{"compound": "ordered NbAs₀.₅P₀.₅", "space_group": "No. 44", "system": "(100)-oriented surface, 10.0 Å thick", "method": "PET-OMAD-S (machine-learned potential)", "E_surf [J/m^2]": 2.5}
{"compound": "cadmium antimonide (CdSb)", "space_group": "No. 61", "system": "(001)-oriented surface, 8.5 Å thick", "method": "DFT (r2SCAN)", "E_surf [J/m^2]": 0.3}
{"compound": "NbC", "space_group": "P63/mmc", "system": "(10-10) surface, 6.4 Å film", "method": "PET-MAD-S 1.6 (machine-learned potential)", "E_surf [J/m^2]": 2.3, "experiment": "NbC (Fm-3m): mean surface energy 2.35 J/m²"}
{"compound": "lautite (CuAsS)", "system": "(001)-oriented surface, 5.5 Å thick", "method": "PET-OMAD-S (machine-learned potential)", "E_surf [J/m^2]": 1.0}
{"compound": "MnCd₂S₃", "space_group": "No. 44", "system": "(010)-oriented surface, 6.0 Å thick", "method": "DFT-PBEsol", "E_surf [J/m^2]": 0.5}
{"compound": "CoLaSi", "space_group": "No. 129", "system": "(100)-oriented surface, 10.0 Å thick", "method": "DFT-PBEsol", "E_surf [J/m^2]": 1.3}
{"compound": "Ti₂CN", "space_group": "No. 123", "system": "(110)-oriented surface, 4.2 Å thick", "method": "DFT-PBE", "E_surf [J/m^2]": 1.6}
{"compound": "GeSi₃C₃Sn", "space_group": "No. 156", "system": "(112̄0)-oriented surface, 3.4 Å thick", "method": "PET-OMAD-S (machine-learned potential)", "E_surf [J/m^2]": 0.9}
{"compound": "Si₂As₂O", "space_group": "No. 36", "system": "(010)-oriented surface, 12.6 Å thick", "method": "DFT-PBE", "remark": "doubtful: it includes the strain energy of another functional's geometry", "E_surf [J/m^2]": 0.6}
{"compound": "CoYSrO₄", "space_group": "No. 107", "system": "(100)-oriented surface, 9.2 Å thick", "method": "DFT-PBEsol", "E_surf [J/m^2]": 1.3}
{"compound": "CoRuSi₂", "space_group": "No. 4", "system": "(001)-oriented surface, 4.6 Å thick", "method": "DFT (r2SCAN)", "remark": "doubtful: it includes the strain energy of another functional's geometry", "E_surf [J/m^2]": 2.1}
{"compound": "titanium nitride (TiN)", "space_group": "No. 187", "system": "(112̄0)-oriented surface, 10.1 Å thick", "method": "DFT-PBEsol", "E_surf [J/m^2]": 2.6}
{"compound": "rutile GeO2", "space_group": "P42/mnm", "system": "(100) surface, 13.3 Å film", "method": "rigid-ion Morse (force field)", "E_surf [J/m^2]": 2.1}
{"compound": "hexagonal zinc selenide", "system": "(101̄0)-oriented surface, 10.5 Å thick", "method": "DFT-PBE", "E_surf [J/m^2]": 0.3, "experiment": "ZnSe (F-43m): surface energy 0.6 J/m² ((110) face, fracture energy, fracture experiments)"}
{"compound": "L10 ZnNi", "system": "(110)-oriented surface, 5.8 Å thick", "method": "PET-MAD-S 1.6 (machine-learned potential)", "E_surf [J/m^2]": 1.9}
{"compound": "nickel (Ni)", "space_group": "No. 225", "system": "(110)-oriented surface, 14.7 Å thick", "method": "DFT-PBEsol", "E_surf [J/m^2]": 2.7, "experiment": "Ni (Fm-3m): mean surface energy 2.28 J/m² (solid-vapor surface)"}